Relaxed structures from a DFT study of the aqueous cleavage of the Sn-O bond of Sn(OH)3-OGa(OH)2(H2O) (a cluster model of an oxide of In, Ga, Zn or Sn, such as IGZO or ITO) by HCl; 3 further explicit waters, its parts already together

They can include metastable forms and fragments. Learned potentials proposed many of the starting structures.

An intermediate (1 Cl, 1 Ga, 14 H, 10 O and 1 Sn atoms, singlet), relaxed in B3LYP-D4 in a continuum of water:
27
pbc="F F F"
O -0.658 1.665 -3.22
Ga -0.253 1.183 -1.494
O 2.835 -0.73 -0.053
O -2.203 1.63 -0.939
O -0.514 -0.593 -0.792
Sn -0.864 -1.198 1.26
O -1.219 -1.501 3.238
O 0.368 0.565 1.829
O -2.432 0.109 1.123
Cl -2.11 -3.138 0.423
O 0.951 -2.149 1.207
O 0.398 2.257 -0.103
O 1.677 0.59 -1.99
H 0.082 1.485 -3.817
H 2.152 -1.299 0.403
H -2.406 1.089 -0.102
H -2.858 1.37 -1.606
H -0.658 -2.217 3.574
H 1.284 0.327 2.049
H -2.628 0.52 1.98
H 3.517 -1.342 -0.367
H 0.073 -1.239 -1.216
H 0.863 -3.059 0.879
H -0.226 2.963 0.125
H 0.422 1.292 1.105
H 2.155 0.089 -1.25
H 2.254 1.329 -2.242

The products' complex (1 Cl, 1 Ga, 14 H, 10 O and 1 Sn atoms, singlet), relaxed in B3LYP-D4 in a continuum of water:
27
pbc="F F F"
O 0.151 -0.901 -2.215
Ga 0.647 0.896 -2.413
O 1.341 1.361 -4.05
O 1.892 1.21 -1.061
O -0.899 1.829 -1.893
Sn -0.868 -0.096 1.709
O -0.424 -1.897 2.544
O -1.175 -1.196 -0.116
O -2.86 -0.237 2.004
Cl -0.349 1.287 3.648
O 1.171 0.025 1.059
O -1.159 1.721 0.577
O 1.864 -2.548 1.231
H 0.891 -1.523 -2.29
H 0.682 1.274 -4.756
H 1.439 0.544 0.203
H 2.108 2.146 -0.934
H -0.327 -1.831 3.508
H -0.585 -1.079 -0.98
H -3.287 0.628 1.904
H -2.105 -1.216 -0.396
H -1.698 1.554 -2.366
H 1.597 -0.878 1.03
H -0.651 2.482 0.908
H -1.074 1.734 -0.486
H 2.611 -2.752 1.814
H 1.066 -2.538 1.818

The reactants' complex (1 Cl, 1 Ga, 14 H, 10 O and 1 Sn atoms, singlet), relaxed in B3LYP-D4 in a continuum of water:
27
pbc="F F F"
O 3.184 1.83 -0.425
Ga 1.518 1.095 -0.625
O 0.552 2.711 0.307
O 0.265 1.239 -2.002
O 0.787 -0.083 0.731
Sn -0.724 -1.56 0.437
O 0.015 -2.739 1.888
O -1.648 -0.082 -0.917
O -2.384 -2.683 0.29
Cl -2.495 2.35 0.834
O 2.343 -0.572 -1.533
O -1.695 -0.315 2.043
O 0.391 -2.232 -1.132
H -2.01 0.591 1.756
H 0.941 2.972 1.158
H 0.668 0.371 1.581
H 0.579 0.817 -2.816
H 0.836 -2.375 2.252
H -2.12 0.647 -0.439
H -2.994 -2.315 -0.368
H 1.654 -1.314 -1.459
H 3.147 2.714 -0.031
H 3.149 -0.894 -1.098
H -2.457 -0.753 2.46
H -0.932 0.418 -1.459
H -0.15 -2.434 -1.912
H -0.422 2.596 0.479
